Computed values

r2SCAN shifted to the HSE06 gap predicts that Na2Cu2USe4 (#12) has a refractive index at 589 nm normal to the ab plane of 2.57, an index of refraction along a at a wavelength of 589 nm of 3.05 and a refractive index along the b axis at 589 nm of 3.39.